When an As-vacancy defect near the interface of pseudomorphically strained In0.5Al0.5As on In0.5Ga0.5As(001) (5.1 Å into the In0.5Al0.5As from interface 1, at a site bonded to 2 Al + 2 In) is calculated with HSE06 (remark: one site in one model; one charge is only metastable; includes a wider rearrangement of the stack; this method missed its lab check; includes rebonding), the vertical trap level above E_V of In0.5Ga0.5As, charge state -2 → -1 is 0.72 eV, the ionic relaxation energy in charge state -1 after a vertical transition from charge state -2 is 0.58 eV and the configuration-coordinate difference ΔQ between the -1 and -2 charge states is 13.6 amu^½ Å.
When Zn at the Σ7 (321)[-111] symmetric tilt grain boundary in bcc Mo (1.08 solute atoms per nm²) is calculated with PBEsol (remark: the same calculation in r2SCAN missed its lab check), the minimum segregation energy over all sites, relative to the most stable bulk Mo site (negative if bound) is -0.63 eV.
When gaseous CrCp2 (name: bis(cyclopentadienyl)chromium) is calculated with G0W0@ωB97X-D3(BJ)//ωB97X-D3(BJ) (remark: not checked against measurements), the binding energy of occupied level 1 counted down from the HOMO, degenerate levels counted once is 5.4 eV, the binding energy of occupied level 2 counted down from the HOMO, degenerate levels counted once is 6.5 eV, the binding energy of occupied level 3 counted down from the HOMO, degenerate levels counted once is 7.0 eV, the binding energy of occupied level 4 counted down from the HOMO, degenerate levels counted once is 7.9 eV, the binding energy of occupied level 5 counted down from the HOMO, degenerate levels counted once is 8.8 eV and the binding energy of occupied level 6 counted down from the HOMO, degenerate levels counted once is 9.1 eV.
We ran PBEsol ΔSCF on r²SCAN+rVV10 geometries on an O atom (in AlClHO; bonded to H and Al, and to Hf of the surface) of the adsorbed product of the step O-AlMeCl* + H2O → O-AlCl(OH)* + CH4 (earlier: AlMe2Cl monomer binds at O-H and loses Me as CH4) on hydroxylated (-111) face of monoclinic-phase HfO2 bearing 2.3 terminal and 2.3 bridging OH groups per square nanometer (coverage 0.76 per nm²) (remark: not checked against measurements; the product may have lower forms) and found that its ΔBE(O 1s) vs. gas-phase H2O (reference O bonded to 2 H) is -2.32 eV.
We ran HSE06 on r²SCAN geometries on the N primary knock-on atom (PKA) in BN (hexagonal BN structure, bonded to 3 B, 192-atom cell at 0 K, at r2SCAN+rVV10's lattice, kicked about 3° off [0001], 88° from pointing at a bonded neighbour, on a line that passes 0.2 Å from the B atom 3.2 Å ahead, one trajectory after a recoil of 32.6 eV) (remark: not checked against measurements) and found that its maximum potential energy along the trajectory relative to the perfect crystal is 24.16 eV.
When an N atom (in NH2; bonded to 2 H, and to 2 Ni of the surface) of the adsorbed product of the step NH3 → NH2* + H* (NH3 dissociates at a bond to H) on bare Ni(111) (coverage 1.20 per nm²) is calculated with RPBE ΔSCF on r²SCAN+rVV10 geometries (remark: not checked against measurements; the product may have lower forms), the N 1s BE shift from N with 3 bonded H neighbors in NH3 vapor (WF of the adsorbate-free surface added) is -2.82 eV.
When the band of the umbrella of CH3 bonded to N (2 modes per cell) at the reacting site before the step O-H* + (O)2Hf(C5H5)(NMe2)* → (O)3Hf(C5H5)* + HNMe2 (earlier: HfCp(NMe2)3 binds at O-H and loses NMe2 as HNMe2, then the grafted group loses NMe2 as HNMe2 to another O-H) on SiO2 (amorphous, surface OH: 4.1 nm⁻²) (1.5 nm² cell) is calculated with PBEsol (remark: not checked against measurements; one small patch, and a learned potential made the glass; rough, from few k-points), the sum of the two in-plane components of the infrared intensity per cell is 2.0 km/mol.
When C at the coincidence interface of Ru(0001) with O-terminated α-quartz SiO2(0001) (one solute atom per 0.82 nm², matched at 13:4 surface cells, rotated by 13.9°, SiO2 strained by -0.9% and -0.9%) is calculated with r²SCAN (remark: this method missed its lab check; an idealized interface, with no sites tried inside the SiO2; the fracture surfaces are metastable; the bare oxygen-rich face may have a lower form), the Δ(2γ_int) per solute atom in the Rice-Wang model, solute on the Ru fracture surface (negative = embrittling) is -0.31 eV and the segregation-induced change in ideal work of fracture per unit area, solute ending up on the Ru fracture surface is -0.06 J/m2.
When a B atom (in BCl2; bonded to 2 Cl, and to C of the surface) of reacted BCl3 (split into BCl2 (on C) and Cl (on C)) on bare diamond(100), with symmetric dimers (2×1) (coverage 0.99 per nm²) is calculated with PBEsol ΔSCF on r²SCAN+rVV10 geometries (remark: its lab check passed, but had no case like this; other products may be lower; less sure, as electrons probably drifted into a level that the hole pulls down), the B 1s core ionization energy (relative to the vacuum level of the surface with no adsorbate, calibrated using one experimental peak) is 197.49 eV.
We ran PBE0-D3(BJ)//ωB97X-D3(BJ) on the gas-phase ion-pair formation e⁻ + Ti(OMe)4(SMe2) → Ti(OMe)4⁻ + Me2S⁺ + e⁻ (remark: not checked against measurements) and found that its E_th (thermochemical, 0 K) is 8.43 eV.
We ran HISS on an In vacancy near the interface of Al2O3 on In-terminated InP(001) (6.5 Å into the InP from interface 1, the upper cation-terminated (001) face of InP against Al2O3, at a site bonded to 4 P) (remark: one site in one model; a metastable level in HSE06; the defect moves or rebonds away from this site; the same calculation in HSE06 missed its lab check) and found that its 0/-1 trap level above the InP valence band edge is 1.59 eV and its -1/-2 trap level above the InP valence band edge is 0.85 eV.
We ran HSE06 on a Si vacancy with added 3 H near the interface of HfO2/SiO2 on Si(001) (3.0 Å into the Si from interface 1, the upper (001) face of Si against SiO2) (remark: one site in one model; not checked against measurements) and found that its binding energy (positive if bound) relative to 3 separate atoms of interstitial H 6.5 Å into the Si (Fermi level at the CBM of Si) is 5.84 eV.